VAu (#129) | DFT (LDA) (remark: doubtful) | enthalpy of formation: 0.0 eV/atom
Mg₂HfTiO₆ (#146) | hybrid DFT (HSE06) | enthalpy of formation: -3.2 eV/atom
ScAl2N3 (I-4m2) | PET-OMAD-S (machine-learned potential) | enthalpy of formation: -1.5 eV/atom
Sc2BiSb5S12 (P1) | DFT (LDA) | enthalpy of formation: -0.7 eV/atom
Pt₂CuZn (#139) | OFR2 (remark: doubtful: it includes the strain energy of another functional's geometry) | enthalpy of formation: -0.4 eV/atom
Y₄HfZrZn₆ (#12) | r2SCAN+SOC | enthalpy of formation: -0.3 eV/atom
Na2GeTeO6 (R-3) | DFT (PBEsol) | enthalpy of formation: -1.5 eV/atom
Al₂SiSe (#122) | DFT (PBEsol) | enthalpy of formation: -0.3 eV/atom
LaCuZn₂ (#160) | vdW-DF-C09 | enthalpy of formation: -0.2 eV/atom
Pt₅Al (#123) | DFT (r2SCAN) | enthalpy of formation: -0.4 eV/atom
Ag₄SiGeSe₅S (#8) | AM05 (remark: doubtful: it includes the strain energy of another functional's geometry) | enthalpy of formation: -0.2 eV/atom
Nb₃Al₅ (#42) | SCAN | enthalpy of formation: -0.2 eV/atom
Mo₂RhIr (#47) | DFT (r2SCAN) | enthalpy of formation: -0.3 eV/atom
ZrPt₂Ge₃ (#6) | DFT (r2SCAN) | enthalpy of formation: -0.4 eV/atom
CdPb2S3 (Immm) | AM05 (remark: doubtful: it includes the strain energy of another functional's geometry) | enthalpy of formation: -0.5 eV/atom
I4BrF3 (Imm2) | TPSS (remark: doubtful: it includes the strain energy of another functional's geometry) | enthalpy of formation: -0.6 eV/atom
Zr₆In₃C₂As (#8) | optB86b-vdW (remark: doubtful: it includes the strain energy of another functional's geometry) | enthalpy of formation: -0.7 eV/atom
YBi2O4Br (P4/mmm) | DFT (PBEsol) | enthalpy of formation: -2.1 eV/atom
Ge5SnN8 (R-3m) | DFT (PBEsol) | enthalpy of formation: 0.0 eV/atom
Ta₃V₂N₅ (#187) | hybrid DFT (HSE06) (remark: doubtful: it includes the strain energy of another functional's geometry) | enthalpy of formation: -1.2 eV/atom
CdIn₄P₄Se (#160) | PET-OMat-S (machine-learned potential) | enthalpy of formation: -0.3 eV/atom
PdAg (Fd-3m) | PBEsol+SOC (remark: doubtful: it includes the strain energy of another functional's geometry) | enthalpy of formation: -0.1 eV/atom
NiAsTe (#156) | r2SCAN+rVV10 | enthalpy of formation: -0.2 eV/atom
PbHg₃S₂Te₂ (#38) | WC (remark: doubtful: it includes the strain energy of another functional's geometry) | enthalpy of formation: -0.2 eV/atom